DFT results

orthorhombic Sc2CuRh3Si4 [C222, No. 21]
functional: PET-OMat-S (machine-learned potential)
S-wave velocity of the polycrystalline material: 3.106 km/s
Debye temperature derived from elastic moduli: 415.9 K

Sr2As2O2Te3 [C2/m]
functional: DFT-PBEsol
S-wave velocity of the polycrystalline material: 2.067 km/s
Debye temperature derived from elastic moduli: 235.2 K

cubic Ni3PdIn8 [Pm-3m, No. 221]
functional: MACE-MPA-0 (machine-learned potential)
S-wave velocity of the polycrystalline material: 2.006 km/s
Debye temperature derived from elastic moduli: 242.1 K

orthorhombic MnReGa2Si2 [Imma, No. 74]
functional: DFT-PBEsol
S-wave velocity of the polycrystalline material: 3.854 km/s
Debye temperature derived from elastic moduli: 540.8 K